DFT results

r²SCAN predicts that Ru-99 Moessbauer spectrometry of Co5Ru in Cm has a ruthenium isomer shift referenced to metallic ruthenium of 0.06 mm/s, an electric quadrupole interaction parameter eQV_zz for ruthenium of 0.37 mm/s, a principal component of the electric field gradient at the ruthenium site of 4.77 ×10²¹ V/m² and an EFG asymmetry (Ru) of 0.34.